## α-cristobalite SiO2(101) surface with a single-silanol density of 4.9 nm⁻², reaction O-WCl4* + N2H4 → O-WCl3(NHNH2)* + HCl (co-reactant's ligand exchange; following O-H* + WCl5 → O-WCl4* + HCl; the grafted W is bonded to one O and one OH of the surface), surface cell area 1.63 nm²
RPBE//r2SCAN+rVV10 results
remark: not checked against measurements; other bonds change too
reaction energy (from the separated reactants to the separated products): -0.09 eV
reaction energy (from the separated reactants to the adsorbed products, before desorption): -0.03 eV
desorption energy of the gaseous product: -0.05 eV

## monoclinic HfO2 (P21/c), In on Hf's site next to Nb on Hf's site, charge +1, spin 1/2, about C1 symmetry, nucleus: Nb with 7 O at 1.88 to 2.26 Å, part of the defect, 3.75 Å from the atom with the most spin
HSE results
remark: not checked against measurements
quadrupole coupling eQVzz/h of ⁹³Nb: -53.8 MHz
field-gradient asymmetry η: 0.14